Computed values

Pd-Ni-Sn compound Pd9NiSn2 (space group P4/mmm, tetragonal), Pb_Sn center, substitution level 1/4
functional: HSE06 hybrid DFT
DOS near EF (about ±0.4 eV): 0.352 states/eV per atom
spin polarization P close to the Fermi level: -16.40 %

LaNiSi2 (lanthanum nickel silicide) (space group R-3m, rhombohedral), (11-20) slab, t_film = 7.8 Å
functional: HSE06 hybrid DFT
remark: doubtful: it includes the strain energy of another functional's geometry
surface energy: 1.2 J/m^2

BiNi4Zr3AsSb2 (space group I222, orthorhombic)
functional: GAM
average volume per atom: 20 Å³/atom

Ti2Nb3N5 (titanium niobium nitride) (space group C2/m, monoclinic), (010) slab, t_film = 8.6 Å
functional: HSEsol
remark: doubtful: it includes the strain energy of another functional's geometry
surface energy: 1.5 J/m^2

Ag-Al compound Ag4Al5 (space group I4/mmm, tetragonal)
functional: r2SCAN meta-GGA
average volume per atom: 17 Å³/atom

ZnCd6Se3Te4 (space group Cm, monoclinic)
functional: SG4
calculated widest gap in the density of states around EF: 0.465 eV
calculated highest occupied to lowest unoccupied eigenvalue gap: 0.465 eV

MnZrSrBaO6 (space group F-43m, cubic)
functional: HSE06 hybrid DFT
remark: not the ground state
E_f: -2.8 eV atom⁻¹

Ca-Y-Ag compound Ca2YAg (space group P4mm, tetragonal)
functional: r2SCAN meta-GGA
average volume per atom: 32 Å³/atom

Sc-Hf-Ru compound Sc2HfRu3 (space group P-3m1, trigonal)
functional: DFT (PBEsol)
DOS near EF (about ±0.4 eV): 0.677 states/eV per atom

ordered In0.2Al0.8P0.2Sb0.8 (space group I-4, tetragonal)
functional: MACE-MPA-0+D3(BJ) (machine-learned potential)
frequency of the lowest Γ-point optical mode (negative values denote imaginary frequencies): 67.43 cm^-1

V-Mo compound VMo2 (space group C2/m, monoclinic), (001) slab, t_film = 4.4 Å
functional: HSE06 hybrid DFT
calculated bandgap: 0.0 eV

Ta2W3S10 (tantalum tungsten sulfide) (space group P1, triclinic)
functional: r2SCAN+D3(BJ)
a: 3.237 angstrom
lattice parameter b: 6.352 angstrom
c: 14.13 angstrom

YZr4N4 (yttrium zirconium nitride) (space group I4/m, tetragonal)
functional: SOGGA11
DOS near EF (about ±0.4 eV): 0.351 states/eV per atom

Mg-Co compound MgCo (space group Fd-3m, cubic)
functional: r2SCAN meta-GGA
DOS near EF (about ±0.4 eV): 0.809 states/eV per atom
spin polarization P close to the Fermi level: -56.76 %
maximum local spin moment: 1.979 Bohr magnetons

In8Te2Se3S3 (space group Cm)
functional: HISS
calculated lowest direct band-gap energy E_dir: 1.471 eV
harmonic average of the effective mass of holes over crystal directions: 0.322 mₑ

hexagonal FeBaO3, Se_Fe center (site 1 of 2), substitution level 1/6
functional: DFT (PBEsol)
DOS near EF (about ±0.4 eV): 0.326 states/eV per atom
spin polarization P close to the Fermi level: -85.86 %
total magnetization of the cell: 14 Bohr magnetons
maximum local spin moment: 3.381 Bohr magnetons

Sc-Ni-Cu compound ScNi2Cu4 (space group I4/mmm, tetragonal), Lu_Sc center, substitution level 1/4
functional: mBEEF
remark: doubtful: it includes the strain energy of another functional's geometry
energy of substitution: -0.1 eV

Zn2SnGeAs4 (space group I-4), (100) surface, 14.4 Å film
functional: optB86b-vdW+U
remark: doubtful: it includes the strain energy of another functional's geometry
surface energy: 0.9 J/m^2

Sc3Ge4 (scandium germanide) (space group Cmcm, orthorhombic), Va_Ge^0 center (next to 2 Ge and 7 Sc), periodic cell with 42 atoms
functional: r2SCAN meta-GGA
DOS near EF (about ±0.4 eV): 0.393 states/eV per atom

Mo-Ir-Cu-Al compound MoIr4Cu3Al4 (space group C2, monoclinic)
functional: DFT (PBEsol)
Debye temperature from elastic constants: 368.2 K

Ti2TaC2Si (space group P-3m1, trigonal)
functional: HSE06 hybrid DFT
DOS near EF (about ±0.4 eV): 0.213 states/eV per atom

Ag2PbBr4 (silver lead bromide) (space group C2/m, monoclinic)
functional: DFT (PBEsol)
E_f: -0.6 eV atom⁻¹

NiRhLa2B2N2 (space group P-4m2, tetragonal)
functional: r2SCAN meta-GGA
a: 3.774 angstrom
c: 7.565 angstrom

Pt-Cu-Al compound Pt2Cu3Al2 (space group R3m, rhombohedral), Va_Al^0 center (next to 6 Al, 3 Cu and 3 Pt), periodic cell with 28 atoms
functional: r2SCAN meta-GGA
mean outward relaxation of the nearest neighbours around the defect: -0.001 angstrom
max. displacement of host atoms: 0.061 angstrom